Calculated properties

Formula & Method & Remark & Result \\
\hline
indium adatom on hafnium (0001) & GGA-PBEsol & the same calculation in r2SCAN+rVV10 missed its lab check on barriers & activation energy for adatom hopping along the easiest direction 0.140 eV \\
tantalum adatom on iridium (110) & RPBE & the same calculation in r2SCAN+rVV10 missed its lab check on barriers & activation energy for adatom hopping along the easiest direction 0.799 eV; hopping diffusion barrier along the second easiest direction 1.921 eV; barrier for replacement of a surface-layer atom by the adatom (exchange process) 0.791 eV \\
single Ru adatom on a 1-ML pseudomorphic Ru film on W(110) & r2SCAN+rVV10 & not checked against measurements; a lower route may have been missed; it may sink or react before it hops; probably depends on the cell's size; the slab's magnetism may be an artefact; the clean slab's structure differs between functionals; the added element's arrangement is assumed & activation energy for adatom hopping along the easiest direction 0.568 eV \\
lone Cr ad-atom directly on NiAl(110), with no layer in between & rev-vdW-DF2 & the same calculation in r2SCAN+rVV10 missed its lab check on barriers & activation energy for adatom hopping along the easiest direction 0.292 eV; hopping diffusion barrier along the second easiest direction 0.394 eV \\
tin adatom on gold (111) & RPBE & the same calculation in r2SCAN+rVV10 missed its lab check on barriers & activation energy for adatom hopping along the easiest direction 0.088 eV; barrier for replacement of a surface-layer atom by the adatom (exchange process) 0.377 eV \\
a single S adatom on monolayer 1T-PtSe2 & GGA-PBEsol & the same calculation in r2SCAN+rVV10 missed its lab check on barriers & activation energy for adatom hopping along the easiest direction 0.689 eV \\
a single Hf adatom on Pd(111) & GGA-PBEsol & the same calculation in r2SCAN+rVV10 missed its lab check on barriers & activation energy for adatom hopping along the easiest direction 0.126 eV \\
adsorbed Ag monomer on compressively strained Al(111) (3%, biaxial) & r2SCAN+rVV10 & not checked against measurements & activation energy for adatom hopping along the easiest direction 0.069 eV \\